HSE03+SOC predicts that Cs2KRbTe2 (P-4m2, #115) has a computed band-gap energy of 2.22 eV.

r2SCAN predicts that InGa3PSb3 (P3m1, #156) (uniaxial strain ∥ [0001]: +2%) has a frequency of the lowest Γ-point optical mode (negative values denote imaginary frequencies) of 33.54 cm^-1.